compound; space group; functional; shear modulus of elasticity [GPa]; E-modulus [GPa]
Lu2NiAl; Fm-3m; r2SCAN; 44; 112
Li2Pr2Ge3; Cmcm; r2SCAN; 50; 119
V3Ni9Cu3Zn; P21/m; r2SCAN; 85; 225
Se4S; C2; r2SCAN; 7; 18
NaSrSbSe3; P1; r²SCAN+rVV10; 18; 45
CoPt2Cu; R-3m; r2SCAN; 88; 232
CsBaVO4; Pnma; r2SCAN; 15; 42
Ni4B3; Pnma; r2SCAN; 119; 313
Ag15HgMoO4(AsO4)(SO4)2Te4; P1; r2SCAN; 16; 42
TlIn3Ga4N8; P-4; r2SCAN; 76; 197
K4Pt3Bi2; P-62m; r2SCAN; 18; 47
KSbO3; Pm-3m; r²SCAN+rVV10; 133; 315